Q: What does r2SCAN+rVV10 give for the band of the O-H stretch of OH bonded to Si (2 modes per cell) at the reacting site before the step O-H* + SiMe3(OMe) → O-SiMe2(OMe)* + CH4 on amorphous SiO2 with 4.1 OH per nm² (1.5 nm² cell) (remark: such values missed their lab check in r2SCAN+rVV10; one small patch, and a learned potential made the glass)?
A: The intensity-weighted average harmonic wavenumber is 3847 cm^-1, the anharmonic frequency (Morse estimate) is 3662 cm^-1 and the harmonic band position after H → D exchange is 2801 cm^-1.